r2SCAN+rVV10 with HSE06 band edges predicts that the V_Mg defect in MgCdTe2 in Pmn2_1 (remark: further charges may be stable) has a (2+/0) level relative to the valence band maximum of 0.33 eV, a (2+/0) level's depth below the conduction band minimum of 2.02 eV, a (1−/2−) level relative to the valence band maximum of 1.04 eV and a (1−/2−) level's depth below the conduction band minimum of 1.31 eV.

r2SCAN predicts that a random alloy of Gd2Sn1.5Ru0.5O7 in Fd-3m has a mean nearest-neighbor Sn–O bond distance of 2.06 angstrom and a mean nearest-neighbor Ru–O bond distance of 2.01 angstrom.